1. BaP2N4 (Imm2): DD-r²SCANH with spin-orbit coupling DD-r2SCANH minimum direct gap minus fundamental gap 0.17 eV